Computed values

When a neutral native boron interstitial in Sr$_4$NaB$_3$N$_6$ (Im$\bar{3}$m, no. 229) (28-atom supercell) is calculated with HSE, the calculated HOMO-LUMO energy gap ΔE$_{HL}$ is 1.416 eV, the net magnetic moment of the simulation cell (spin only) is 1 Bohr magnetons and the maximum site-projected spin moment is 0.086 Bohr magnetons. When a neutral vacancy on the platinum sublattice in SnPtS (Pca2$_1$, no. 29) (24-atom supercell) is calculated with r²SCAN, the calculated HOMO-LUMO energy gap ΔE$_{HL}$ is 0.091 eV. We ran DD-RSH-CAM on a tungsten dopant on a tantalum site in BiTa$_2$K$_3$O$_9$ (P$\bar{3}$m1, no. 164) (site fraction 1/4) and found that its calculated HOMO-LUMO energy gap ΔE$_{HL}$ is 1.300 eV, its net magnetic moment of the simulation cell (spin only) is 0.999 Bohr magnetons and its maximum site-projected spin moment is 0.262 Bohr magnetons. We ran optB88-vdW on a zinc dopant on a copper site in chalcopyrite copper indium telluride (site fraction 1/8) and found that its calculated HOMO-LUMO energy gap ΔE$_{HL}$ is 0.000 eV. We ran HSE on an aluminum dopant on a thallium site in Tl$_2$PdBr$_2$Cl$_4$ (I4/mmm, no. 139) (site fraction 1/8) and found that its calculated HOMO-LUMO energy gap ΔE$_{HL}$ is 0.965 eV. When an iron dopant on a silicon site in β-yttrium disilicate (site fraction 1/6) is calculated with TM, the calculated HOMO-LUMO energy gap ΔE$_{HL}$ is 0.585 eV. We ran HSE on a gold dopant on an indium site (site 2 of 2) in γ-indium monoselenide (R3m, no. 160) (Au doping level: 7.14%) and found that its calculated HOMO-LUMO energy gap ΔE$_{HL}$ is 0.742 eV. When a selenium dopant on a sulfur site in stannite HgCu$_2$GeS$_4$ (I$\bar{4}$2m, no. 121) (site fraction 1/16) is calculated with GGA-PBEsol, the calculated HOMO-LUMO energy gap ΔE$_{HL}$ is 0.000 eV. We ran GGA-PBEsol on a neutral vacancy on the arsenic sublattice (next to 4 In) in Ga$_2$InPAs$_2$ (P3m1, no. 156) (36-atom supercell) and found that its calculated HOMO-LUMO energy gap ΔE$_{HL}$ is 0.000 eV. When a neutral vacancy on the scandium sublattice (site 2 of 2) in VTiSc$_2$O$_6$ (R3, no. 146) (40-atom supercell) is calculated with GGA-PBEsol (remark: not the ground state), the calculated HOMO-LUMO energy gap ΔE$_{HL}$ is 0.000 eV. We ran r2SCAN+rVV10 on a gallium dopant on a tin site in Sn$_2$Sr (P$\bar{3}$m1, no. 164) (site fraction 1/18) and found that its calculated HOMO-LUMO energy gap ΔE$_{HL}$ is 0.000 eV. When Fe substituting for Pt in Rb2PtTe2 (C2/m) (1 in 7) is calculated with optB88-vdW, the calculated HOMO-LUMO energy gap ΔE$_{HL}$ is 0.209 eV. When a neutral vacancy on the arsenic sublattice (site 7 of 8) in ordered In$_{0.625}$Al$_{0.375}$As (Cm, no. 8) (32-atom supercell) is calculated with LDA, the calculated HOMO-LUMO energy gap ΔE$_{HL}$ is 0.000 eV. We ran r2SCAN+D3(BJ)-ATM on BiIn$_4$Te$_2$ (I4$_1$/amd, no. 141) and found that its calculated HOMO-LUMO energy gap ΔE$_{HL}$ is 0.000 eV. When a neutral Si vacancy in SiGe (P3m1) (36-atom cell) is calculated with optB88-vdW, the calculated HOMO-LUMO energy gap ΔE$_{HL}$ is 0.000 eV. We ran HSE on a neutral arsenic-on-phosphorus antisite (site 2 of 2) in In$_7$P$_2$As$_4$Sb (P1, no. 1) (42-atom supercell) and found that its calculated HOMO-LUMO energy gap ΔE$_{HL}$ is 0.000 eV. When a neutral Te-on-Se antisite in Sn4SeTe3 (P2/c) (32-atom cell) is calculated with HSE (remark: doubtful: the cells may differ in a second way, such as a distortion that only some of them made, so their differences needn't come from the stated change), the calculated HOMO-LUMO energy gap ΔE$_{HL}$ is 0.104 eV. We ran optPBE-vdW on a neutral Cu interstitial in In7P3As4 (Imm2) (28-atom cell) and found that its calculated HOMO-LUMO energy gap ΔE$_{HL}$ is 0.000 eV. We ran GGA-PBEsol on Pb8O15Br (Imm2) and found that its calculated HOMO-LUMO energy gap ΔE$_{HL}$ is 0.000 eV. When a neutral vacancy on the arsenic sublattice (4-fold site) in Al$_3$B$_3$P$_4$As$_2$ (P3m1, no. 156) (48-atom supercell) is calculated with GGA-PBEsol (remark: doubtful: the moment doesn't fit the electron count, so bands are partly filled on this k-mesh), the calculated HOMO-LUMO energy gap ΔE$_{HL}$ is 0.000 eV. We ran HSE on HgCdSeTe (P3m1, no. 156) and found that its calculated HOMO-LUMO energy gap ΔE$_{HL}$ is 0.133 eV. When CuSiO3 (Pmma) is calculated with optB86b-vdW+U (remark: not the ground state), the calculated HOMO-LUMO energy gap ΔE$_{HL}$ is 2.513 eV. When a neutral vacancy on the sulfur sublattice (site 2 of 3) in YSrBS$_4$ (P2$_1$/m, no. 11) (28-atom supercell) is calculated with PBE0, the calculated HOMO-LUMO energy gap ΔE$_{HL}$ is 2.063 eV. When a gallium dopant on a tin site (site 1 of 2) in SnZrS$_4$ (P1, no. 1) (site fraction 1/4) is calculated with r2SCAN+D3(BJ)-ATM, the calculated HOMO-LUMO energy gap ΔE$_{HL}$ is 0.000 eV.